First-principles data

amorphous indium gallium zinc oxide with an atomic ratio of In:Ga:Zn = 2:1:3, O atom (bonded to 2 In, 1 Ga and 1 Zn; 2.81 Å from the defect) at an O vacancy holding one H (charge -1; as H on metal; the missing O was bonded to 1 In, 2 Ga and 1 Zn; nearest metals Ga at 1.3 Å, In at 1.7 Å, Zn at 2.7 Å, Ga at 3.1 Å and Zn at 3.3 Å) | r²SCAN (remark: not checked against measurements; a learned potential made the glass; metals trap two of the electrons, and in HSE06 such forms are almost never as stable as charge +1; without the cell's charged background, about 0.2 eV higher per unit of positive charge; with the core hole its sign may differ) | O 1s BE shift (initial state only) vs. mean O BE of the defect-free film -0.09 eV | O 1s binding energy shift without final-state effects, relative to the same atom in the absence of the defect -0.34 eV
β-phase Si3N4(0001) with surface group densities of 6.0 nm⁻² (NH2) and 6.0 nm⁻² (NH), reaction N-H* + SiH3(NSi2H6) → N-SiH2(NSi2H6)* + H2 (first ligand exchange), surface supercell of 1.50 nm² | ωB97M-V//r2SCAN+rVV10 with a CCSD(T) cluster correction (remark: not checked against measurements) | adsorption energy before reaction (negative if bound) -0.54 eV | reaction energy from separated reactants to separated products -0.81 eV | reaction energy from separated reactants to adsorbed products, before desorption -0.75 eV